{"formula": "ordered Ge₀.₂₅Si₀.₇₅", "sg": "P2₁/m", "case": "Ge-site P (next to 3 Ge and 1 Si), doped with 12.5% phosphorus", "xc": "RPBE", "calculated energy separation between the highest filled and lowest empty states [eV]": 0.000}
{"formula": "SnSiO4", "sg": "C2221", "xc": "MACE-MPA-0 (machine-learned potential)", "min. optical phonon freq. at Γ (imag. as negative) [1/cm]": 52.50}
{"formula": "TiCrO2Cl2", "case": "sheet", "xc": "GGA-PBEsol", "unit-cell parameter a [Å]": 3.216, "b lattice parameter [Å]": 3.844, "mean distance to the closest neighbouring atom [Å]": 2.102, "vertical distance between the top and bottom atoms [Å]": 5.191, "average nearest-neighbor distance around Ti (CN = 4) [Å]": 2.020}
{"formula": "Ru₂Si", "sg": "Pnma", "case": "(001) slab, film thickness 11.1 Å", "xc": "GGA-PBEsol", "N(E) within ~0.2 eV of EF [states/eV per atom]": 0.844}